First-principles data

oxidation of the Ge–Sn bond in the GeSn cluster model GeH2(OH)-SnH3 by HO2⁻ in water, 3 further explicit waters, etchant at 1 mol/L, an alternative to the lowest path found, multistep oxidation by r²SCAN-D4/SMD//B3LYP-D4 (remark: this method missed its lab check; rough, as a constrained structure stands in for a saddle) => Gibbs free energy of activation ΔG‡ at 25 °C for the greatest climb from the reactants or any previously reached minimum 27.3 kJ mol⁻¹
the aqueous cleavage of the Si-N bond of Si(OH)3-NHCH3 (a cluster model of SiCN) by acid hydrolysis with H3O⁺, 3 further explicit waters, etchant at 1 mol/L, associative path by ωB97M-V/C-PCM//B3LYP-D4 (remark: this method missed its lab check; ωB97M-V's Si-N barriers are far below those from measured etch rates) => Gibbs free energy of activation ΔG‡ at 25 °C for the greatest climb from the reactants or any previously reached minimum 41.2 kJ mol⁻¹, log10(k_Eyring/s⁻¹) per bond at 25 °C with 1 mol/L etchant 5.6
Si-N bond-breaking reaction in wet etching of silicon nitride by aqueous HF plus H3O⁺ (cluster model Si(NH2)2F-NHSiH3), 3 further explicit waters, etchant at 1 mol/L, its parts already together, an alternative to the lowest path found, associative path by ωB97M-V/SMD//B3LYP-D4 (remark: this method missed its lab check; ωB97M-V's Si-N barriers are far below those from measured etch rates) => Gibbs free energy of activation ΔG‡ at 25 °C for the greatest climb from the reactants or any previously reached minimum 26.7 kJ mol⁻¹
Ge-O bond cleavage in GeH3-OH by HF2⁻ in aqueous solution, 3 further explicit waters, etchant at 1 mol/L, an alternative to the lowest path found, associative path by r²SCAN-D4/SMD//B3LYP-D4 (remark: this method missed its lab check; rough, as a constrained structure stands in for a saddle) => Gibbs free energy of activation ΔG‡ at 25 °C for the greatest climb from the reactants or any previously reached minimum 64.0 kJ mol⁻¹
the aqueous cleavage of the Ge-Si bond of GeH-Si at a corner of a ten-atom cage cut from silicon and capped with H, as on a (111) face, with Si elsewhere (a cluster model of SiGe) by HF2⁻, 3 further explicit waters, etchant at 1 mol/L, direct path with no adduct by r²SCAN-D4/SMD//B3LYP-D4 (remark: this method missed its lab check; ωB97M-V's barriers for Ge and SiGe are far above those from measured etch rates) => Gibbs free energy of activation ΔG‡ at 25 °C for the greatest climb from the reactants or any previously reached minimum 168.8 kJ mol⁻¹, log10(k_Eyring/s⁻¹) per bond at 25 °C with 1 mol/L etchant -16.8
H3PO4-induced Si–O scission of Si(NH2)3-OSiH3 (SiON cluster model) in water, 3 further explicit waters, etchant at 1 mol/L, an alternative to the lowest path found, associative path by ωB97M-V/C-PCM//B3LYP-D4 (remark: this method missed its lab check) => Gibbs free energy of activation ΔG‡ at 25 °C for the greatest climb from the reactants or any previously reached minimum 113.4 kJ mol⁻¹
W–O bond cleavage in WO2(OH)-OWO2OH (a cluster model of WO3) by OH⁻ in aqueous solution, 2 further explicit waters, etchant at 1 mol/L, hydrolysis by ωB97M-V/SMD//B3LYP-D4 (remark: this method missed its lab check; the metal has fewer neighbors than in many solids, so may react far more easily than its film; the metal may hold too few waters; ωB97M-V's barriers on metals are below measured ones; forms with a further bridge, which can be much lower, were left out) => Gibbs free energy of activation ΔG‡ at 25 °C for the greatest climb from the reactants or any previously reached minimum 12.6 kJ mol⁻¹, log10(k_Eyring/s⁻¹) per bond at 25 °C with 1 mol/L etchant 10.6
the aqueous cleavage of the Si-Si bond of SiH-Si at a corner of a ten-atom cage cut from silicon and capped with H, as on a (111) face (a cluster model of silicon) by HF2⁻, 3 further explicit waters, etchant at 1 mol/L, associative path by LC-ωPBE-D3(BJ)/SMD//B3LYP-D4 (remark: this method missed its lab check; a lower path may exist) => Gibbs free energy of activation ΔG‡ at 25 °C for the greatest climb from the reactants or any previously reached minimum 138.2 kJ mol⁻¹, log10(k_Eyring/s⁻¹) per bond at 25 °C with 1 mol/L etchant -11.4
Si–O scission by HF(aq) in the SiF3-OAs(OH)2 cluster representing As-doped oxide, 3 further explicit waters, etchant at 1 mol/L, an alternative to the lowest path found, associative path by LC-ωPBE-D3(BJ)/SMD//B3LYP-D4 (remark: this method missed its lab check; a structure keeps a stray imaginary mode) => Gibbs free energy of activation ΔG‡ at 25 °C for the greatest climb from the reactants or any previously reached minimum 45.4 kJ mol⁻¹
aqueous oxidation of the Ge-Ge bond of GeH3-GeH3 (a cluster model of germanium) by peracetic acid, 3 further explicit waters, etchant at 1 mol/L, one-step oxidation by ωB97M-V/SMD//B3LYP-D4 (remark: this method missed its lab check; B3LYP-D4 and ωB97M-V disagree, so the saddle may be misplaced; probably too high, as this functional overestimates saddles with a long O-O bond; ωB97M-V's barriers for Ge and SiGe are far above those from measured etch rates) => Gibbs free energy of activation ΔG‡ at 25 °C for the greatest climb from the reactants or any previously reached minimum 156.3 kJ mol⁻¹, log10(k_Eyring/s⁻¹) per bond at 25 °C with 1 mol/L etchant -14.6, log_10 of the second-order transition-state theory rate constant per bond in M⁻¹ s⁻¹ (25 °C, dilute limit) -14.6
Al–O bond cleavage in Al(OH)F(H2O)-OAl(OH)2(H2O) (a cluster model of Al2O3) by HF2⁻ in aqueous solution, 3 further explicit waters, etchant at 1 mol/L, a path on which the metal first binds the new group by r²SCAN-D4/SMD//B3LYP-D4 (remark: this method missed its lab check; the metal has fewer neighbors than in many solids, so may react far more easily than its film; the metal may hold too few waters; ωB97M-V's barriers on metals are below measured ones; forms with a further bridge, which can be much lower, were left out) => Gibbs free energy of activation ΔG‡ at 25 °C for the greatest climb from the reactants or any previously reached minimum 35.8 kJ mol⁻¹, log10(k_Eyring/s⁻¹) per bond at 25 °C with 1 mol/L etchant 6.5
wet-etch step in which aqueous HF breaks the Si-H bond of Si(OSiH3)2(SiH3)-H (cluster model for native oxide on silicon), 3 further explicit waters, etchant at 1 mol/L, associative path by LC-ωPBE-D3(BJ)/SMD//B3LYP-D4 (remark: this method missed its lab check) => Gibbs free energy of activation ΔG‡ at 25 °C for the greatest climb from the reactants or any previously reached minimum 83.3 kJ mol⁻¹, log10(k_Eyring/s⁻¹) per bond at 25 °C with 1 mol/L etchant -1.8
aqueous cleavage of the Si-Sb bond of SiH2(OH)-SbH2 (a cluster model of antimony-doped silicon) by HF, 3 further explicit waters, etchant at 1 mol/L, associative path by r²SCAN-D4/SMD//B3LYP-D4 (remark: this method missed its lab check) => Gibbs free energy of activation ΔG‡ at 25 °C for the greatest climb from the reactants or any previously reached minimum 49.3 kJ mol⁻¹, log10(k_Eyring/s⁻¹) per bond at 25 °C with 1 mol/L etchant 4.2
the aqueous cleavage of the Si-O bond of Si(OSiH3)F2-OSiH3 (a cluster model of SiO2) by OH⁻ with N(CH3)4⁺, 3 further explicit waters, etchant at 1 mol/L, its parts already together, associative path by LC-ωPBE-D3(BJ)/SMD//B3LYP-D4 (remark: this method missed its lab check) => Gibbs free energy of activation ΔG‡ at 25 °C for the greatest climb from the reactants or any previously reached minimum 67.4 kJ mol⁻¹, log10(k_Eyring/s⁻¹) per bond at 25 °C with 1 mol/L pre-associated etchant 1.0
the aqueous cleavage of the Ge-S bond of GeH2(OH)-SGeH3 (a cluster model of GeS2) by OH⁻, 3 further explicit waters, etchant at 1 mol/L, associative path by LC-ωPBE-D3(BJ)/SMD//B3LYP-D4 (remark: this method missed its lab check) => Gibbs free energy of activation ΔG‡ at 25 °C for the greatest climb from the reactants or any previously reached minimum 50.6 kJ mol⁻¹, log10(k_Eyring/s⁻¹) per bond at 25 °C with 1 mol/L etchant 3.9
aqueous oxidation of the Ge-Si bond of Ge(SiH3)(OH)2-SiH3 (a cluster model of SiGe) by peracetic acid with HF, 3 further explicit waters, etchant at 1 mol/L, its parts already together, an alternative to the lowest path found, multistep oxidation by LC-ωPBE-D3(BJ)/SMD//B3LYP-D4 (remark: this method missed its lab check; ωB97M-V's barriers for Ge and SiGe are far above those from measured etch rates) => Gibbs free energy of activation ΔG‡ at 25 °C for the greatest climb from the reactants or any previously reached minimum 106.2 kJ mol⁻¹
the aqueous cleavage of the Ta-O bond of TaO(OH)2-OTaO(OH)2 (a cluster model of Ta2O5) by F⁻, 3 further explicit waters, etchant at 1 mol/L, a path on which the metal first binds the new group by ωB97M-V/C-PCM//B3LYP-D4 (remark: this method missed its lab check; the metal has fewer neighbors than in many solids, so may react far more easily than its film; the metal may hold too few waters; ωB97M-V's barriers on metals are below measured ones; forms with a further bridge, which can be much lower, were left out) => Gibbs free energy of activation ΔG‡ at 25 °C for the greatest climb from the reactants or any previously reached minimum 68.0 kJ mol⁻¹, log10(k_Eyring/s⁻¹) per bond at 25 °C with 1 mol/L etchant 0.9
cleavage of the Si-Cl bond in SiCl2(OH)-Cl by aqueous F⁻, 3 further explicit waters, etchant at 1 mol/L, an alternative to the lowest path found, associative path by ωB97M-V/C-PCM//B3LYP-D4 (remark: this method missed its lab check) => Gibbs free energy of activation ΔG‡ at 25 °C for the greatest climb from the reactants or any previously reached minimum 46.8 kJ mol⁻¹
HF attack on Si(OH)3-CH2SiH3 (a cluster representing SiC or SiCO) in water leading to Si–C cleavage, 2 further explicit waters, etchant at 1 mol/L, an alternative to the lowest path found, associative path by PBE0-D3(BJ)/SMD//B3LYP-D4 (remark: this method missed its lab check) => Gibbs free energy of activation ΔG‡ at 25 °C for the greatest climb from the reactants or any previously reached minimum 163.9 kJ mol⁻¹
the aqueous cleavage of the Si-N bond of Si(NH2)3-N(SiH3)2 (a cluster model of silicon nitride) by HF with H3PO4, 3 further explicit waters, etchant at 1 mol/L, its parts already together, an alternative to the lowest path found, associative path by ωB97M-V/C-PCM//B3LYP-D4 (remark: this method missed its lab check; ωB97M-V's Si-N barriers are far below those from measured etch rates) => Gibbs free energy of activation ΔG‡ at 25 °C for the greatest climb from the reactants or any previously reached minimum 120.2 kJ mol⁻¹
aqueous Si–C hydrolysis by H2O in SiC or SiCO modeled as a Si(OH)F2-CH2SiH3 cluster, 3 further explicit waters, in pure water, associative path by ωB97M-V/C-PCM//B3LYP-D4 (remark: this method missed its lab check) => Gibbs free energy of activation ΔG‡ at 25 °C for the greatest climb from the reactants or any previously reached minimum 168.0 kJ mol⁻¹, log10(k_Eyring/s⁻¹) per bond at 25 °C in pure water -16.6
ring-opening reaction between aqueous HF2⁻ and the strained-SiO2 model compound Si(OH)2O(SiH2O)2 via Si–O scission at Si(OH)2-O, 3 further explicit waters, etchant at 1 mol/L, associative path by r²SCAN-D4/SMD//B3LYP-D4 (remark: this method missed its lab check) => Gibbs free energy of activation ΔG‡ at 25 °C for the greatest climb from the reactants or any previously reached minimum 35.0 kJ mol⁻¹, log10(k_Eyring/s⁻¹) per bond at 25 °C with 1 mol/L etchant 6.7
GeH(GeH3)2–OH + HF reaction in water (Ge–O cleavage, cluster model of Ge), 3 further explicit waters, etchant at 1 mol/L, an alternative to the lowest path found, direct path with no adduct by LC-ωPBE-D3(BJ)/SMD//B3LYP-D4 (remark: this method missed its lab check) => Gibbs free energy of activation ΔG‡ at 25 °C for the greatest climb from the reactants or any previously reached minimum 66.3 kJ mol⁻¹
aqueous-phase reaction of the HF2⁻ anion with the cyclic silicon nitride cluster Si(OH)2NH(SiH2NH)3 that breaks the Si–N bond of Si(OH)2-NH, 3 further explicit waters, etchant at 1 mol/L, an alternative to the lowest path found, associative path by PBE0-D3(BJ)/SMD//B3LYP-D4 (remark: this method missed its lab check; ωB97M-V's Si-N barriers are far below those from measured etch rates) => Gibbs free energy of activation ΔG‡ at 25 °C for the greatest climb from the reactants or any previously reached minimum 65.7 kJ mol⁻¹
aq. H2O2 oxidation of Ga(OH)2(H2O)-AsH2 (Ga-As bond, GaAs cluster model), 3 further explicit waters, etchant at 1 mol/L, an alternative to the lowest path found, multistep oxidation by LC-ωPBE-D3(BJ)/SMD//B3LYP-D4 (remark: this method missed its lab check; the metal has fewer neighbors than in many solids, so may react far more easily than its film; the metal may hold too few waters; ωB97M-V's barriers on metals are below measured ones) => Gibbs free energy of activation ΔG‡ at 25 °C for the greatest climb from the reactants or any previously reached minimum 135.1 kJ mol⁻¹
breaking of the silicon–oxygen bond of Si(OH)3–OB(OH)2, a molecular model of borosilicate glass, by solvent water with the aid of H3PO4, 3 further explicit waters, etchant at 1 mol/L, associative path by LC-ωPBE-D3(BJ)/SMD//B3LYP-D4 (remark: this method missed its lab check) => Gibbs free energy of activation ΔG‡ at 25 °C for the greatest climb from the reactants or any previously reached minimum 70.7 kJ mol⁻¹, log10(k_Eyring/s⁻¹) per bond at 25 °C with 1 mol/L etchant 0.4
hydrolytic cleavage of the silicon–nitrogen bond of the SiBN model compound Si(NH2)3-NHBH2 by H3O⁺ in aqueous acid, 3 further explicit waters, etchant at 1 mol/L, an alternative to the lowest path found, associative path by DLPNO-CCSD(T)/CBS//B3LYP-D4 plus ωB97M-V/SMD solvation (remark: this method missed its lab check; ωB97M-V's Si-N barriers are far below those from measured etch rates) => Gibbs free energy of activation ΔG‡ at 25 °C for the greatest climb from the reactants or any previously reached minimum 134.5 kJ mol⁻¹
aqueous oxidation of the Si-Si bond of Si(SiH3)(PH2)(OH)-SiH3 (a cluster model of silicon with phosphorus) by H2O2, 3 further explicit waters, etchant at 1 mol/L, an alternative to the lowest path found, multistep oxidation by r²SCAN-D4/SMD//B3LYP-D4 (remark: this method missed its lab check) => Gibbs free energy of activation ΔG‡ at 25 °C for the greatest climb from the reactants or any previously reached minimum 66.9 kJ mol⁻¹
splitting of the silicon model compound Si(SiH3)(OH)2-SiH3 at the Si-Si bond by HF in water, 3 further explicit waters, etchant at 1 mol/L, associative path by LC-ωPBE-D3(BJ)/SMD//B3LYP-D4 (remark: this method missed its lab check) => Gibbs free energy of activation ΔG‡ at 25 °C for the greatest climb from the reactants or any previously reached minimum 91.0 kJ mol⁻¹, log10(k_Eyring/s⁻¹) per bond at 25 °C with 1 mol/L etchant -3.1
Si-Si bond cleavage in Si(SiH3)(OH)2-SiH3 (a cluster model of silicon) by H2F3⁻ in aqueous solution, 3 further explicit waters, etchant at 1 mol/L, associative path by PBE0-D3(BJ)/SMD//B3LYP-D4 (remark: this method missed its lab check) => Gibbs free energy of activation ΔG‡ at 25 °C for the greatest climb from the reactants or any previously reached minimum 54.1 kJ mol⁻¹, log10(k_Eyring/s⁻¹) per bond at 25 °C with 1 mol/L etchant 3.3
cleavage of the Ge–Ge bond in GeH(GeH3)(OH)-GeH3 (Ge cluster model) by F⁻ in aqueous solution, 3 further explicit waters, etchant at 1 mol/L, an alternative to the lowest path found, associative path by ωB97M-V/SMD//B3LYP-D4 (remark: this method missed its lab check; rough, as a constrained structure stands in for a saddle; ωB97M-V's barriers for Ge and SiGe are far above those from measured etch rates) => Gibbs free energy of activation ΔG‡ at 25 °C for the greatest climb from the reactants or any previously reached minimum 126.4 kJ mol⁻¹
oxidative attack of H2O2 on the Si–Si bond of SiH2(OH)–SiH3 (a cluster representing silicon) in water, 3 further explicit waters, etchant at 1 mol/L, multistep oxidation by ωB97M-V/C-PCM//B3LYP-D4 (remark: this method missed its lab check) => Gibbs free energy of activation ΔG‡ at 25 °C for the greatest climb from the reactants or any previously reached minimum 86.1 kJ mol⁻¹, log10(k_Eyring/s⁻¹) per bond at 25 °C with 1 mol/L etchant -2.3